r²SCAN run on tantalum at the Σ5 (310)[001] symmetric tilt grain boundary in bcc molybdenum, 0.78 nm² per solute atom (remark: not checked against measurements) finished: surface segregation energy from a substitutional site in bulk Mo, solute at its most stable site on either fracture surface (negative if bound) = 0.00 eV